Calculated properties

Q: What does LAK on r2SCAN geometries give for an In atom (bonded to 5 O; to 6 O without the defect; 2.31 Å from the defect) at an O vacancy (charge 0; the missing O was bonded to 4 In; nearest metals In at 1.7 Å, In at 1.9 Å, In at 2.3 Å, In at 2.4 Å and Ga at 3.5 Å) in amorphous In-Ga-O with In:Ga = 2:1 (remark: such values missed their lab check, which had only other elements; a learned potential made the glass; it may ionize in a larger cell)?
A: The ¹¹⁵In quadrupolar coupling constant C_Q is 180 MHz.

Task: estimate the LAK on r2SCAN geometries result for an In atom (bonded to 4 O and 1 H; to 5 O without the defect; 1.82 Å from the defect) at an O vacancy with one H 2.2 Å away (charge -1; as H on metal; the missing O was bonded to 2 In and 1 Zn; the metals nearest to the vacant site are Zn at 1.7 Å, In at 2.0 Å, In at 2.4 Å, Zn at 2.9 Å and Ga at 3.5 Å) in amorphous In-Ga-Zn-O (In:Ga:Zn = 2:1:2) (remark: such values missed their lab check, which had only other elements; a learned potential made the glass; metals trap two of the electrons, and in HSE06 such forms are almost never as stable as charge +1).
Answer: ¹¹⁵In quadrupolar coupling constant C_Q 263 MHz

Q: What does LAK on r2SCAN geometries give for an In atom (neighbours O at 2.01, 2.05, 2.05 and 2.14 Å; nearest metal Ga at 3.25 Å; 2.36 Å from the defect) at an O vacancy (charge +2; the missing O was bonded to 3 In; nearest metals In at 2.2 Å, In at 2.4 Å, In at 2.7 Å, Ga at 2.8 Å and Zn at 3.3 Å) in amorphous In-Ga-Zn-O (In:Ga:Zn = 2:3:1) (remark: such values missed their lab check, which had only other elements; a learned potential made the glass)?
A: The ¹¹⁵In quadrupolar coupling constant C_Q is 294 MHz and the quadrupolar asymmetry parameter η_Q is 0.42.

Q: What does DFT (r2SCAN) give for an In atom (bonded to 5 O; 2.91 Å from the defect) at an O vacancy (charge 0; the missing O was bonded to 1 In and 3 Zn; nearest metals In at 1.9 Å, Zn at 2.0 Å, Zn at 2.3 Å, Zn at 2.4 Å and In at 2.9 Å) in amorphous In-Zn-O with In:Zn = 1:1 (remark: such values missed their lab check, which had only other elements; a learned potential made the glass; it may ionize in a larger cell)?
A: The ¹¹⁵In quadrupolar coupling constant C_Q is 293 MHz and the quadrupolar asymmetry parameter η_Q is 0.21.

Q: What does LAK on r2SCAN geometries give for an In atom (neighbours O at 2.01, 2.07, 2.08 and 2.13 Å; nearest metal In at 3.42 Å; 2.41 Å from the defect) at an O vacancy (charge +2; the missing O was bonded to 4 In; nearest metals In at 2.4 Å, In at 2.4 Å, In at 2.6 Å, In at 2.7 Å and In at 3.6 Å) in amorphous In-Zn-O with In:Zn = 5:1 (remark: such values missed their lab check, which had only other elements; a learned potential made the glass)?
A: The ¹¹⁵In quadrupolar coupling constant C_Q is -254 MHz and the quadrupolar asymmetry parameter η_Q is 0.81.

Task: estimate the r2SCAN with semicore states result for an In atom (bonded to 6 O at 2.10 to 2.34 Å) in amorphous In-Ga-Zn-O (In:Ga:Zn = 3:2:1) (defect-free, quenched sample 8) (remark: such values missed their lab check, which had only other elements; a learned potential made the glass).
Answer: ¹¹⁵In quadrupolar coupling constant C_Q 195 MHz

Q: What does DFT (r2SCAN) give for an In atom (bonded to 5 O; 3.72 Å from the defect) at an O vacancy with one H 2.6 Å away (charge -1; as H on metal; the missing O was bonded to 2 In and 1 Zn; the metals nearest to the vacant site are In at 1.5 Å, In at 1.9 Å, Zn at 3.3 Å, Zn at 3.4 Å and Zn at 3.5 Å) in amorphous InGaZnO₄ with a low mass density of 5.53 g cm⁻³ (remark: such values missed their lab check, which had only other elements; a learned potential made the glass; the structure isn't a minimum in HSE06; metals trap two of the electrons, and in HSE06 such forms are almost never as stable as charge +1)?
A: The ¹¹⁵In quadrupolar coupling constant C_Q is -185 MHz and the quadrupolar asymmetry parameter η_Q is 0.25.

Q: What does HSE06 on r2SCAN geometries give for an In atom (neighbours O at 2.02, 2.28, 2.31, 2.35 and 2.55 Å; H at 1.72 Å; nearest metal In at 3.27 Å; 1.72 Å from the defect) at an O vacancy holding one H (charge -1; as H on metal; the missing O was bonded to 3 In and 1 Ga; nearest metals Ga at 1.7 Å, In at 1.9 Å, In at 2.4 Å, In at 2.5 Å and In at 3.6 Å) in amorphous In-Ga-O with In:Ga = 3:1 (remark: such values missed their lab check, which had only other elements; a learned potential made the glass; it may ionize in a larger cell; metals trap two of the electrons, and in HSE06 such forms are almost never as stable as charge +1)?
A: The ¹¹⁵In quadrupolar coupling constant C_Q is -627 MHz and the quadrupolar asymmetry parameter η_Q is 0.25.

Q: What does LAK on r2SCAN geometries give for an In atom (bonded to 5 O; 2.94 Å from the defect) at an O vacancy (charge 0; the missing O was bonded to 2 In and 2 Zn; nearest metals Zn at 1.7 Å, In at 1.9 Å, In at 2.3 Å, Zn at 2.3 Å and Zn at 2.9 Å) in amorphous In-Zn-O with In:Zn = 1:5 (remark: such values missed their lab check, which had only other elements; a learned potential made the glass; it may ionize in a larger cell)?
A: The ¹¹⁵In quadrupolar coupling constant C_Q is 287 MHz.

Task: estimate the DFT (r2SCAN) result for an In atom (bonded to 5 O; 3.63 Å from the defect) at an O vacancy holding one H (charge -1; as H on metal; the missing O was bonded to 4 In; nearest metals In at 2.0 Å, In at 2.0 Å, In at 2.5 Å, In at 2.5 Å and Zn at 3.4 Å) in amorphous In-Ga-Zn-O (In:Ga:Zn = 10:1:1) (remark: such values missed their lab check, which had only other elements; a learned potential made the glass; it may ionize in a larger cell; metals trap two of the electrons, and in HSE06 such forms are almost never as stable as charge +1).
Answer: ¹¹⁵In quadrupolar coupling constant C_Q 102 MHz and quadrupolar asymmetry parameter η_Q 0.76

Q: What does HSE06 on r2SCAN geometries give for an In atom (bonded to 6 O; 2.89 Å from the defect) at interstitial H (charge -1; as H on metal; nearest metals In at 1.9 Å, In at 2.0 Å, In at 2.7 Å, In at 2.9 Å and In at 3.5 Å) in amorphous In-Ga-Zn-O (In:Ga:Zn = 4:1:1) (remark: such values missed their lab check, which had only other elements; a learned potential made the glass; usually not the lowest form at this charge)?
A: The ¹¹⁵In quadrupolar coupling constant C_Q is -227 MHz.

Task: estimate the r2SCAN with semicore states result for an In atom (bonded to 5 O at 2.03 to 2.41 Å) in amorphous In-Zn-O with In:Zn = 2:1 (defect-free, quenched sample 5) (remark: such values missed their lab check, which had only other elements; a learned potential made the glass).
Answer: ¹¹⁵In quadrupolar coupling constant C_Q -219 MHz

Task: estimate the r2SCAN with semicore states result for an In atom (bonded to 6 O at 2.07 to 2.36 Å) in amorphous In-Ga-O with In:Ga = 1:5 (defect-free, quenched sample 3) (remark: such values missed their lab check, which had only other elements; a learned potential made the glass; the sign means little, as η is near 1).
Answer: ¹¹⁵In quadrupolar coupling constant C_Q -198 MHz

Task: estimate the DFT (r2SCAN) result for an In atom (bonded to 5 O and 1 H; to 5 O without the defect; 2.14 Å from the defect) at interstitial H (charge -1; as H on metal; nearest metals Ga at 1.8 Å, In at 2.1 Å, In at 2.3 Å, In at 3.0 Å and Ga at 3.3 Å) in amorphous In-Ga-O with In:Ga = 1:1 (remark: such values missed their lab check, which had only other elements; a learned potential made the glass; usually not the lowest form at this charge).
Answer: ¹¹⁵In quadrupolar coupling constant C_Q -162 MHz and quadrupolar asymmetry parameter η_Q 0.71

Q: What does DFT (r2SCAN) give for an In atom (bonded to 6 O; 3.46 Å from the defect) at interstitial H (charge -1; as a hydroxyl; nearest metals Zn at 2.4 Å, Zn at 2.7 Å, In at 2.7 Å, In at 2.9 Å and In at 2.9 Å) in amorphous In-Ga-Zn-O (In:Ga:Zn = 3:1:1) (remark: such values missed their lab check, which had only other elements; a learned potential made the glass; metals trap two of the electrons, and in HSE06 such forms are almost never as stable as charge +1; includes a lasting rearrangement of the glass)?
A: The ¹¹⁵In quadrupolar coupling constant C_Q is 182 MHz and the quadrupolar asymmetry parameter η_Q is 0.71.

Task: estimate the DFT (r2SCAN) result for an In atom (bonded to 5 O; 3.78 Å from the defect) at an O vacancy holding one H (charge -1; as H on metal; the missing O was bonded to 1 In and 3 Zn; nearest metals Zn at 1.7 Å, Zn at 1.9 Å, Zn at 2.0 Å, In at 2.4 Å and Zn at 3.6 Å) in amorphous In-Ga-Zn-O (In:Ga:Zn = 1:1:4) (remark: such values missed their lab check, which had only other elements; a learned potential made the glass; it may ionize in a larger cell; metals trap two of the electrons, and in HSE06 such forms are almost never as stable as charge +1; includes a lasting rearrangement of the glass).
Answer: ¹¹⁵In quadrupolar coupling constant C_Q -152 MHz and quadrupolar asymmetry parameter η_Q 0.85